{"formula": "Fe8Co3Cu (113) surface", "sg": "P4/mmm, #123", "xc": "DFT (r2SCAN)", "WF [eV]": 4.85}
{"formula": "VTc2Si (001) surface", "sg": "P4/mmm, #123", "xc": "DFT (PBEsol)", "WF [eV]": 4.83}
{"formula": "Fe4RuSi5 (115) surface", "sg": "Pmma, #51", "case": "ISPIN = 1", "xc": "DFT (PBEsol)", "WF [eV]": 5.03}
{"formula": "CoNi3H8 (211) surface", "sg": "Pm-3m, #221", "case": "ISPIN = 1", "xc": "DFT (PBEsol)", "WF [eV]": 5.09}
{"formula": "Ho2Ir (201) surface", "sg": "Pnma, #62", "xc": "DFT (r2SCAN)", "WF [eV]": 2.90}
{"formula": "Ca2MgPd2 (013) surface", "sg": "Immm, #71", "xc": "DFT (r2SCAN)", "WF [eV]": 3.19}
{"formula": "In4Bi3 (10-2) surface", "sg": "P21/m, #11", "xc": "r²SCAN+rVV10", "WF [eV]": 4.36}
{"formula": "Mn3GeAs4 (001) surface", "sg": "I-42m, #121", "xc": "DFT (r2SCAN)", "WF [eV]": 5.18}
{"formula": "ScZr4Os5 (312) surface", "sg": "P4/m, #83", "xc": "DFT (r2SCAN)", "WF [eV]": 3.53}
{"formula": "AgGa3 (10-14) surface", "sg": "R-3m, #166", "xc": "DFT (r2SCAN)", "WF [eV]": 4.21}
{"formula": "V3C2H", "sg": "R-3m", "case": "(01-15) surface", "xc": "DFT (PBEsol)", "WF [eV]": 4.27}
{"formula": "ZnPt3O4", "sg": "P-43n", "case": "(110) surface", "xc": "DFT (r2SCAN)", "WF [eV]": 5.66}
{"formula": "Pt7Ga (110) surface", "sg": "Fm-3m, #225", "xc": "DFT (r2SCAN)", "WF [eV]": 5.17}
{"formula": "WMo (131) surface", "sg": "Cmmm, #65", "xc": "DFT (r2SCAN)", "WF [eV]": 4.21}
{"formula": "Ac2Sb3S2", "sg": "Cmcm", "case": "(010) surface", "xc": "DFT (r2SCAN)", "WF [eV]": 5.15}
{"formula": "Zr5Pb2Te (001) surface", "sg": "Cmcm, #63", "xc": "r²SCAN+rVV10", "WF [eV]": 3.37}
{"formula": "FeCoNi2 (112) surface", "sg": "I4/mmm, #139", "xc": "DFT (r2SCAN)", "WF [eV]": 4.91}
{"formula": "LiNb6Ir (211) surface", "sg": "Pm-3, #200", "xc": "DFT (r2SCAN)", "WF [eV]": 3.81}
{"formula": "Mo7Re4RuAl2", "sg": "P4/mmm", "case": "(110) surface", "xc": "DFT (r2SCAN)", "WF [eV]": 4.74}
{"formula": "tantalum carbide (TaC)", "sg": "R-3m, #166", "case": "(01-18) facet", "xc": "DFT (r2SCAN)", "WF [eV]": 3.65, "experiment": "TaC (Fm-3m): work function = 3.7 eV (approximate, in vacuum)"}
{"formula": "Zr8Re (311) surface", "sg": "C2/m, #12", "xc": "DFT (r2SCAN)", "WF [eV]": 3.95}
{"formula": "A15 W3Si (100) surface", "xc": "DFT (r2SCAN)", "WF [eV]": 4.54}
{"formula": "Sr3Bi2O (110) surface", "sg": "Cmcm, #63", "xc": "r²SCAN+rVV10", "WF [eV]": 3.70}
{"formula": "NaPd3Pb5 (0001) surface", "sg": "P6/mmm, #191", "xc": "DFT (r2SCAN)", "WF [eV]": 3.35}
{"formula": "Mo2Si2P5", "sg": "R3m", "case": "(0001) surface", "xc": "r²SCAN+D4", "WF [eV]": 4.68}
{"formula": "manganese monoboride (MnB)", "sg": "I41/amd, #141", "case": "(110) facet", "xc": "DFT (r2SCAN)", "WF [eV]": 4.82}
{"formula": "Pb4Bi3 (3-2-12) surface", "sg": "R-3, #148", "xc": "r²SCAN+rVV10", "WF [eV]": 4.00}
{"formula": "Co3Ir (10-10) surface", "sg": "P63/mmc, #194", "xc": "DFT (r2SCAN)", "WF [eV]": 4.74}
{"formula": "Ir2B (100) surface", "sg": "P42/mnm, #136", "xc": "DFT (r2SCAN)", "WF [eV]": 5.24}
{"formula": "GdMnNi2Cu2 (010) surface", "sg": "Imm2, #44", "xc": "DFT (r2SCAN)", "WF [eV]": 3.82}
{"formula": "Sc5GaS4 (310) surface", "sg": "I4/m, #87", "xc": "DFT (r2SCAN)", "WF [eV]": 3.26}
{"formula": "GeSb2", "sg": "P-3m1", "case": "(0001) surface", "xc": "r²SCAN+rVV10", "WF [eV]": 4.81}